First-principles data

RPBE ΔSCF on r2SCAN+rVV10 geometries run on pristine Co(0001), Cl atom (in BCl; bonded to B) of reacted BCl3 (split into BCl (on Co) and 2 × Cl (on Co)), 1.19 nm⁻² coverage (remark: its lab check passed, but had no case like this; other products may be lower) finished: core-level Cl 2p3/2 binding energy (from the Fermi level, calibrated to one measured line) = 199.09 eV
ωB97M-V//ωB97X-D3(BJ) run on gas-phase elimination of an atomic fluorine anion from FeF(CO)₂⁻ to leave Fe(CO)₂ (remark: not checked against measurements; the double hybrid and the other functionals disagree; unsure, as CCSD(T) disagrees; spin-contaminated) finished: dissociation energy at 0 K = 3.41 eV
ωB97M-V with measured sublimation enthalpies and rev-vdW-DF2's formation energy of the solid run on reaction 3 Mo(PF3)6(g) + 1/2 Si2H6(g) → Mo3Si(s) + 18 PF3(g) + 3/2 H2(g) (remark: this method missed its lab check) finished: reaction enthalpy at 298 K = 5.18 eV
LAK on r2SCAN geometries run on InGaZnO₄ (amorphous, low density, 5.53 g/cm³), O atom (bonded to 1 In, 1 Ga and 1 Zn; to 2 In and 1 Ga without the defect; 2.86 Å from the defect) at an O vacancy holding one H (charge -1; as H on metal; the missing O was bonded to 1 In, 1 Ga and 1 Zn; nearest metals Ga at 1.8 Å, Zn at 1.9 Å, In at 2.6 Å, Ga at 2.8 Å and Ga at 3.4 Å) (remark: such values missed their lab check; a learned potential made the glass; metals trap two of the electrons, and in HSE06 such forms are almost never as stable as charge +1) finished: quadrupole coupling C_Q of ¹⁷O = 3.61 MHz